DFT results

crystal, symmetry, functional, E_f [eV atom⁻¹]
orthorhombic LiPuRbTe3, Cmcm, r2SCAN+rVV10, -1.22